Calculated properties

Hg2SiTe4 (I-42m) | TM | calculated bandgap 0.90 eV
Al1 As4 Ga5 P2 (C2/m) | HSE06 | calculated bandgap 0.00 eV
Fe4 P2 Sc1 (P4₂/mnm), (001)-oriented surface, 3.5 Å film | HSE06 | calculated bandgap 0.00 eV
Al1 Co2 (Cmmm) | r2SCAN-L | calculated bandgap 0.00 eV
Lu1 Pt1 Sn1 (P6̄2m), (101̄0)-oriented surface, 19.1 Å film | HSE06 | calculated bandgap 0.00 eV
Ca1 Se3 Sn2 (C2/m), (010)-oriented surface, 6.3 Å film | HISS | calculated bandgap 0.00 eV
LiSb3O4Cl2 (Amm2) | HSE06 | calculated bandgap 2.94 eV
SrIr2Si2 (P4/nmm), (100) surface, 4.1 Å film | PBEsol | calculated bandgap 0.00 eV
Ge1 K2 Mg1 S4 (C2), (100)-oriented surface, 7.1 Å film | GW (G₀W₀@PBE) | calculated bandgap 5.14 eV
Ir3 Rh1 Ta12 (Fm3̄) | r2SCAN | calculated bandgap 0.00 eV
Mo1 Nb2 Se6 (C2/m), 2D form, 2 layers | HISS | calculated bandgap 0.00 eV
Au1 Cu1 Pd7 (Cm) | HSE06 | calculated bandgap 0.00 eV
Hf1 Zr2 (P6/mmm), (101̄0)-oriented surface, 17.1 Å film | HSE06 | calculated bandgap 0.00 eV; vs measured: bulk Hf1 Zr2 (phase not stated): band gap 0 eV (a metal, no gap)
Ba5Se4Te (Immm) | HSE06 | calculated bandgap 2.60 eV
CaPtPdGa2 (P4/nmm), (100) surface, 4.1 Å film | HSE06 | calculated bandgap 0.00 eV
As2 Ti1 Zr1 (P6₃mc), (112̄0)-oriented surface, 9.2 Å film | HSE06 | calculated bandgap 0.00 eV